Formula	System	Theory	Remark	Result
am-InGaZnO4	O atom (of a hydroxyl; neighbours Ga at 1.96 Å (which has 4 O), Zn at 2.03 Å (4 O), Zn at 2.32 Å (4 O); H at 0.974 Å; 0.97 Å from the defect) at an O vacancy holding two H (charge +2; as one H on metal and a hydroxyl; the missing O was bonded to 1 Ga and 3 Zn; nearest metals Zn at 1.8 Å, Zn at 1.9 Å, Zn at 2.7 Å, Ga at 3.1 Å and In at 3.4 Å)	r²SCAN ΔSCF	a learned potential made the glass; without the cell's charged background, about 0.2 eV higher per unit of positive charge	O 1s core-level shift (CLS) from the mean O binding energy in the pristine film 2.00 eV
α-quartz SiO2	point defect Sc_Si, charge +1, spin 1, about C1 symmetry, nucleus: Si with 4 O at 1.59 to 1.67 Å, 3.96 Å from the atom with the most spin	HSE	a lower, rearranged state exists; the isotropic part lacks core polarization	Fermi-contact hyperfine coupling a for silicon-29 18.8 MHz; silicon-29 dipolar hyperfine coupling constant (A∥ − A_iso)/2 -0.60 MHz
amorphous HfO2 with 6.7 OH groups/nm²	surface O atom (bonded to 2 Hf, and to Al of the adsorbate; 1.0 Å below the adsorbate-free surface's top heavy atom) beside the adsorbed product of the step O-H* + AlEt3 → O-AlEt2* + C2H6, 0.84 nm⁻² coverage	r²SCAN ΔSCF on r²SCAN+rVV10 geometries	its lab check passed, but had no case like this; one small patch, and a learned potential made the glass; the product may have lower forms	O 1s BE (vs. E_vac of the adsorbate-free surface, one-point calibration to experiment) 534.78 eV; O 1s chemical shift referenced to the substrate's own O 1s line 0.43 eV; O 1s CLS in the initial-state approximation, relative to the substrate peak 0.01 eV; final-state term of ΔE_B(O 1s) relative to the substrate peak 0.42 eV